Task: estimate the transition-state theory on rev-vdW-DF2//r2SCAN+rVV10 result for HfI4 adsorbed on a full inhibitor layer of butylphosphonic acid (bound by BuPO3H2 → PC4H10O3* + ½ H2; 5.7 per nm²), less one molecule per cell, on clean Ru(0001) surface (10 Pa gas pressure, 1.57 nm² cell) (remark: not checked against measurements; the reference layer relaxed to a lower form; with estimated vibrations).
Answer: log10 θ_eq of the intact molecule at 250 °C, neglecting reactions -10.5

Task: estimate the r2SCAN meta-GGA result for a struck Si lattice atom in SiC in P6₃mc, #186 (one simulation of a 67.5 eV primary knock-on atom with 4 bonds to carbon on one of the crystallographically distinct 4H sites, supercell of 192 atoms at 0 K, launched in the [-0.2 -0.8 1 0.35] direction, 54° from head-on to a bonded atom, along a line missing the silicon atom 4.3 Å ahead by 0.7 Å) (remark: not checked against measurements).
Answer: stored energy of the relaxed damage 17.93 eV

Task: estimate the scalar-relativistic r2SCAN result for an isolated pair of neutral Na and Ba atoms (lowest electronic state found).
Answer: energy of the highest occupied orbital at an internuclear distance of 1.1 Å -3.43 eV, energy of the highest occupied orbital at an internuclear distance of 1.2 Å -3.22 eV, energy of the highest occupied orbital at an internuclear distance of 1.3 Å -2.97 eV, energy of the highest occupied orbital at an internuclear distance of 1.4 Å -2.76 eV, energy of the highest occupied orbital at an internuclear distance of 1.5 Å -2.62 eV and energy of the highest occupied orbital at an internuclear distance of 1.6 Å -2.66 eV

Q: What does rev-vdW-DF2//r2SCAN+rVV10 give for SiCl₄ adsorption on AlN(101̄0) bearing Al–OH and N–H terminations, one per top atom (coverage 1.08 per nm², reacted: split into SiCl3 (on O) and Cl (unbound), 1 Si-Cl bond opened) (remark: not checked against measurements; the surface is metastable, as it has a lower form; other products may be lower)?
A: The adsorption energy with surface reaction, referenced to the gas-phase molecule (exothermic negative) is -1.30 eV.

Task: estimate the RPBE//r2SCAN+rVV10 result for the etch reaction LaF3(s) + PMe3(g) → LaF3(PMe3)(g) of LaF₃ in its bulk form in P-3c1 (remark: only r2SCAN+rVV10 has a lab check's verdict).
Answer: ΔE_rxn per atom removed (overall reaction) 1.76 eV

Task: estimate the ωB97M-V/SMD//B3LYP-D4 result for the third transition state in the aqueous cleavage of the Si-N bond of Si(NH2)2(OH)-NHSiH3 (a cluster model of silicon nitride) by HO2⁻ (keeping its O-O bond) (3 further explicit waters, etchant at 1 mol/L, associative path; at this point: Si-N breaks).
Answer: WBI of the Si–N bond to the leaving group 0.21, intrinsic atomic orbital (IAO) charge on the Si center 1.76 e and leaving N atom charge (IAO) -0.97 e

Task: estimate the HSE06-D3(BJ)//r2SCAN+rVV10 result for the reaction O-H* + SnI4 → O-SnI3* + HI (first ligand exchange) on hydroxylated rutile SnO₂(110) with 4.7 terminal OH and 4.7 bridging OH per nm² (1.29 nm² slab cell) (remark: not checked against measurements; other bonds change too; sensitive to the slab's thickness).
Answer: reaction energy after desorption of the gaseous product, relative to the separated reactants 0.16 eV and reaction energy to the adsorbed product state, referenced to the separated reactants, before desorption 0.22 eV

Q: What does r2SCAN on r2SCAN+rVV10 geometries give for a C atom (bonded to 3 H and O; one of 4 alike) of intact adsorbed Hf(OMe)4 on bare Cu(111) (coverage 1.14 per nm²)?
A: The C Bader charge (ground state) is 0.50 e, the final-state partial charge on C from Bader analysis, including the charge of the core hole is -0.54 e, the change in adsorbate Bader electron population from the ground state to the core-hole state (overestimates electron transfer) is 0.44 and the max–min spread in initial-state C 1s chemical shifts among like atoms is 0.09 eV.

Q: What does rev-vdW-DF2 give for SiBr₂(ads) on Mo₅Si₃(110) with Si termination?
A: The change in zero-point energy upon adsorption is 0.04 eV, the total net Bader charge summed over the adsorbate atoms is -0.28 e, the ΔΦ_ads at an area of 1.01 nm² per adsorbate is 0.49 eV and the highest harmonic vibrational frequency of the adsorbate is 429 cm⁻¹.

Task: estimate the rev-vdW-DF2 result for an adlayer of N(CH3)2 on Si-terminated CoSi2(111) (1.12 nm² cell) (remark: not checked against measurements; the surface itself rearranges; the thin slab's top layer has slid).
Answer: average formation energy per adsorbate at a coverage of 6.3 nm⁻², relative to gas-phase CH₄, NH₃ and H₂ 1.87 eV

Task: estimate the RPBE//rev-vdW-DF2 result for CCHCHCO_ads on rhodium (111) (remark: the same calculation in rev-vdW-DF2 missed its lab check).
Answer: formation energy (gas-phase references: CH₄, H₂O, H₂) 5.92 eV

Q: What does HISS give for a regular Ga-O bond near the interface of amorphous HfO2 on amorphous InGaZnO4 (1.4 Å into the amorphous InGaZnO4 from interface 2, total charge 0, reaction: among the atoms of Ga-O + H2, a step that breaks Ga-O and H-H and forms Ga-O, In-H, Zn-O and O-H) (remark: one path at one site in one model; a more direct path may be much lower; not checked against measurements)?
A: The apparent reaction barrier measured from the isolated neutral site and gaseous H₂ is 2.42 eV.